Simulation summary

crystal & space group & system & theory & result \\
\hline
YMg$_{2}$O$_{2}$(PO$_{4}$) & #2 & - & r2SCAN+rVV10 & density 3.98 g cm⁻³; energy above the lowest-energy combination of other phases 67 meV per atom; cohesive energy (E$_{coh}$) 6.02 eV/atom \\
NbBi2Sb & P1 & - & r2SCAN+rVV10 & density 9.20 g cm⁻³; energy above the lowest-energy combination of other phases 89 meV per atom; cohesive energy (E$_{coh}$) 3.76 eV/atom; N(E$_{F}$) 0.38 per eV per atom \\
Y$_{2}$BiNiO$_{6}$ & #69 & - & r2SCAN+U+rVV10 & density 7.06 g cm⁻³; energy above the lowest-energy combination of other phases 167 meV per atom; N(E$_{F}$) 0.14 per eV per atom \\
La3B2 & P-31m & - & r2SCAN meta-GGA & density 5.59 g cm⁻³; cohesive energy (E$_{coh}$) 4.84 eV/atom; N(E$_{F}$) 0.74 per eV per atom \\
HfSn$_{2}$O$_{6}$ & #65 & - & r2SCAN+rVV10 & density 7.76 g cm⁻³; energy above the lowest-energy combination of other phases 21 meV per atom; cohesive energy (E$_{coh}$) 5.98 eV/atom \\
BaIn$_{2}$ZrSe$_{6}$ & #11 & - & r2SCAN meta-GGA & density 5.48 g cm⁻³; energy above the lowest-energy combination of other phases 106 meV per atom; cohesive energy (E$_{coh}$) 4.02 eV/atom \\
Sr$_{3}$YFe$_{4}$Sn$_{12}$ & #223 & - & r2SCAN meta-GGA & density 6.94 g cm⁻³; energy above the lowest-energy combination of other phases 197 meV per atom; cohesive energy (E$_{coh}$) 3.54 eV/atom; N(E$_{F}$) 0.50 per eV per atom \\
BaSrZrO$_{4}$ & #162 & - & r2SCAN meta-GGA & density 5.40 g cm⁻³; energy above the lowest-energy combination of other phases 292 meV per atom; cohesive energy (E$_{coh}$) 6.11 eV/atom \\
Zn$_{3}$SnSe$_{5}$ & #160 & - & r2SCAN+rVV10 & density 5.44 g cm⁻³; energy above the lowest-energy combination of other phases 42 meV per atom; cohesive energy (E$_{coh}$) 3.10 eV/atom \\
YZrIrO$_{6}$ & #2 & - & r2SCAN meta-GGA & density 6.82 g cm⁻³; energy above the lowest-energy combination of other phases 83 meV per atom; cohesive energy (E$_{coh}$) 6.36 eV/atom; N(E$_{F}$) 0.17 per eV per atom \\
Cu6ZnO4 & I222 & - & r2SCAN+U+rVV10 & density 6.31 g cm⁻³; energy above the lowest-energy combination of other phases 54 meV per atom \\
La12CoNi6 & Im-3 & - & r2SCAN meta-GGA & density 6.73 g cm⁻³; energy above the lowest-energy combination of other phases 51 meV per atom; cohesive energy (E$_{coh}$) 4.35 eV/atom; N(E$_{F}$) 0.75 per eV per atom \\
FeCo$_{3}$ & #71 & - & r2SCAN meta-GGA & density 8.64 g cm⁻³; energy above the lowest-energy combination of other phases 9 meV per atom; cohesive energy (E$_{coh}$) 4.81 eV/atom; N(E$_{F}$) 0.71 per eV per atom \\
Co$_{3}$Pd$_{9}$Te$_{8}$ & #155 & - & r2SCAN meta-GGA & density 8.58 g cm⁻³; energy above the lowest-energy combination of other phases 68 meV per atom; cohesive energy (E$_{coh}$) 3.72 eV/atom; N(E$_{F}$) 0.44 per eV per atom \\
RbKAgO(NO$_{3}$) & #29 & no spin & r2SCAN meta-GGA & density 3.63 g cm⁻³; cohesive energy (E$_{coh}$) 3.49 eV/atom \\
TiRuTeO$_{7}$ & #14 & - & r2SCAN+rVV10 & density 6.00 g cm⁻³; energy above the lowest-energy combination of other phases 76 meV per atom; cohesive energy (E$_{coh}$) 5.12 eV/atom \\